## Zn on Ni's site in amorphous Ni60Nb40, mean over sites
r2SCAN results
remark: not checked against measurements; a learned potential made the glass; only 2 sites gave a value
substitutional defect formation energy (bulk Zn and bulk Ni reservoirs): 0.38 eV

## H in place of one Co atom 4.0 Å below the ferromagnetic Co(0001) surface, H sits at the side of the vacancy, whose formation is included
rev-vdW-DF2 results
remark: this method missed its lab check on pure metals
substitutional formation energy of H on the Co site relative to ½ H2(g) and ferromagnetic bulk Co: 1.84 eV